Simulation summary

cubic Y2O3 [Ia-3], interstitial C, with the pure elements as reservoirs by HSE06 (remark: a lower state may be missing; not checked against measurements) → formation energy with Fermi level in mid gap 4.12 eV, most stable charge with Fermi level in mid gap 2 e, formation energy with Fermi level at valence band top (charge +4) -6.53 eV, formation energy with Fermi level at valence band top (charge +2) -1.53 eV, formation energy with Fermi level at valence band top (charge +1) 1.70 eV, formation energy with Fermi level at valence band top (charge 0) 5.26 eV